Simulation summary

[PET-MAD-S 1.6 (machine-learned potential)] hafnium zirconium vanadium nitride HfZrVN3 in P3m1, shear strain of +4.5% between the [11-20] and [0001] directions: E_strained − E_unstrained = 12.18 meV/atom, σ_shear = 8.023 GPa
[r²SCAN] Al4P2AsSb in Pmm2, (010) plane strained biaxially by -3%: E_strained − E_unstrained = 20.98 meV/atom, average in-plane stress (tensile positive) = -4.969 GPa
[MACE-MPA-0 (machine-learned potential)] Pb2SSe, sheet, +2% uniaxial strain along a shortest lattice vector: E_strained − E_unstrained = 1.620 meV/atom, uniaxial membrane stress (negative in compression) = 0.547 N/m
[PET-OMAD-S (machine-learned potential)] ordered SnS0.2Se0.8 in R-3m, (0001) plane strained biaxially by -0.5%: E_strained − E_unstrained = 0.205 meV/atom, average in-plane stress (tensile positive) = -0.253 GPa
[PET-OMAD-S (machine-learned potential)] TiHfCN in P4/mmm, uniaxial [001] strain of -1.6%: E_strained − E_unstrained = 5.130 meV/atom, uniaxial stress (+ tensile, − compressive) = -9.835 GPa
[GGA-PBEsol] SrHfNi4Si4 in C2/m, -3% biaxial strain in the (010) plane (remark: doubtful): E_strained − E_unstrained = 23.30 meV/atom
[GGA-PBE] TiGe2O6 in C2, (010) plane strained biaxially by -1%: E_strained − E_unstrained = 0.918 meV/atom, average in-plane stress (tensile positive) = -0.616 GPa
[PBE+D3] K3TeF in Pm-3m, (001) plane strained biaxially by +2.4% (remark: doubtful): E_strained − E_unstrained = 4.704 meV/atom, average in-plane stress (tensile positive) = 1.024 GPa
[SevenNet-l3i5 (machine-learned potential)] Ta2NbVO10 in Pm, +1.5% uniaxial strain along [001], other dimensions held: E_strained − E_unstrained = 2.772 meV/atom, uniaxial stress (+ tensile, − compressive) = 4.210 GPa
[PET-OMat-S (machine-learned potential)] Al3PAs2 in I-4m2, uniaxial [001] strain of +1.2%: E_strained − E_unstrained = 0.779 meV/atom, uniaxial stress (+ tensile, − compressive) = 0.933 GPa
[PET-OMAD-S (machine-learned potential)] intermetallic CaCu5 in P6/mmm, (0001) plane strained biaxially by +1%: E_strained − E_unstrained = 1.355 meV/atom, average in-plane stress (tensile positive) = 1.496 GPa
[PET-OMat-S (machine-learned potential)] Na2TaNbO6 in P4/mmm, +3.6% uniaxial strain along [110], other dimensions held: E_strained − E_unstrained = 15.38 meV/atom, uniaxial stress (+ tensile, − compressive) = 10.41 GPa
[GGA-PBE] scandium ruthenium germanide ScRuGe in P-62m, (0001) plane strained biaxially by -3.6%: E_strained − E_unstrained = 32.36 meV/atom, average in-plane stress (tensile positive) = -8.342 GPa
[PET-MAD-S 1.6 (machine-learned potential)] NbW2CN2 in Cm, (001) plane strained biaxially by +1.5%: E_strained − E_unstrained = 7.582 meV/atom, average in-plane stress (tensile positive) = 7.708 GPa
[LDA] zinc-blende InAs in F-43m, +1.5% uniaxial strain along [111], other dimensions held: E_strained − E_unstrained = 1.715 meV/atom, uniaxial stress (+ tensile, − compressive) = 1.570 GPa
[PET-OMAD-S+D3(BJ) (machine-learned potential)] Cd2Zn3Se4Te in Imm2, (001) plane strained biaxially by -1.5%: E_strained − E_unstrained = 2.013 meV/atom, average in-plane stress (tensile positive) = -0.877 GPa
[rigid-ion Morse (force field)] lithium calcium silicate in P3121, uniaxial [0001] strain of +2.4%: E_strained − E_unstrained = 2.462 meV/atom, uniaxial stress (+ tensile, − compressive) = 2.998 GPa
[WC] ZrNCl, sheet, +1.2% biaxial strain in its plane: E_strained − E_unstrained = 3.589 meV/atom, mean in-plane stress (σ_xx + σ_yy)/2 (negative in compression) = 1.992 N/m
[GGA-PBEsol] GeSi2O6 in C222, uniaxial [010] strain of +2%: E_strained − E_unstrained = 1.493 meV/atom, uniaxial stress (+ tensile, − compressive) = 1.724 GPa
[PBE+D3] cesium lanthanum sulfide CsLaS2 in R-3m, shear strain of +4.5% between the [0001] and [1-100] directions: E_strained − E_unstrained = 4.102 meV/atom, σ_shear = 0.920 GPa
[GFN1-xTB (tight binding)] GaAlP2 in P-4m2, +2% biaxial strain in the (001) plane, other dimensions held: E_strained − E_unstrained = 8.269 meV/atom, average in-plane stress (tensile positive) = 2.868 GPa
[GGA-PBEsol] BaTeF6 in Fdd2, uniaxial [010] strain of -1%: E_strained − E_unstrained = 0.516 meV/atom, uniaxial stress (+ tensile, − compressive) = -0.704 GPa
[MACE-MPA-0 (machine-learned potential)] ordered Ge0.25Si0.75 in P3m1, uniaxial [0001] strain of -0.8%: E_strained − E_unstrained = 0.759 meV/atom, uniaxial stress (+ tensile, − compressive) = -1.433 GPa
[PET-MAD-S 1.6 (machine-learned potential)] Sc4InN5 in R-3m, -0.75% uniaxial strain along [11-20]: E_strained − E_unstrained = 0.758 meV/atom, uniaxial stress (+ tensile, − compressive) = -2.842 GPa